First-principles data

1. scandium zirconium sulfide (Sc₆ZrS₈) in Fm-3m, cubic, selenium on the sulfur site (6-fold site), 1/32 substitution: DFT (r2SCAN) (remark: doubtful) energy of substitution 0.75 eV
2. Mg₂InSbN₄ in Pmn2₁, orthorhombic, germanium on the antimony site, 1/4 substitution: MS1 (remark: doubtful: it includes the strain energy of another functional's geometry) energy of substitution 0.47 eV
3. strontium copper arsenide (Sr₃Cu₄As₄) in P-3m1, trigonal, barium on the strontium site (site 2 of 2), 1/9 substitution: DFT (PBEsol) energy of substitution 0.24 eV
4. bismuth telluride (Bi₂Te) in P-3m1, trigonal, antimony on the bismuth site (site 2 of 3), 1/24 substitution: SOGGA (remark: doubtful: it includes the strain energy of another functional's geometry) energy of substitution 0.27 eV
5. yttrium scandium indium nitride (Y₃Sc₂InN₆) in Cm, monoclinic, carbon on the nitrogen site (next to 2 In, 3 Sc and 1 Y), 1/12 substitution: DFT (LDA) (remark: doubtful: it includes the strain energy of another functional's geometry) energy of substitution 4.45 eV
6. zirconium carbide (Zr₂C) in C2/m, monoclinic, sulfur on the carbon site, 1/12 substitution: hybrid DFT (HSE06) (remark: doubtful: it includes the strain energy of another functional's geometry) energy of substitution -0.75 eV
7. AlB2-type VB2 in P6/mmm, Li substituting for V, 1 in 8: DFT (PBEsol) energy of substitution 1.44 eV
8. La-Sc-Zn compound La₃ScZn₄ in P4/mmm, tetragonal, zirconium on the scandium site, 1/4 substitution: DFT (r2SCAN) energy of substitution 0.26 eV
9. lanthanum copper oxide (La₂Cu₂O₅) in Pbam, orthorhombic, boron on the copper site, 1/8 substitution: DFT (r2SCAN) energy of substitution -3.46 eV
10. lanthanum aluminum germanide (LaAl₃Ge₂) in P6₃/mmc, hexagonal, cadmium on the aluminum site (7-fold site), 1/18 substitution: rev-vdW-DF2 (remark: doubtful: it includes the strain energy of another functional's geometry) energy of substitution 0.40 eV
11. Ti3Pt in Pm-3n, Si substituting for Pt, 1 in 8: hybrid DFT (HSE06) (remark: doubtful: it includes the strain energy of another functional's geometry) energy of substitution 0.40 eV
12. PbSnS2 in R3m, Ga substituting for Sn, 1 in 7: hybrid DFT (HSE06) (remark: doubtful: it includes the strain energy of another functional's geometry) energy of substitution 0.56 eV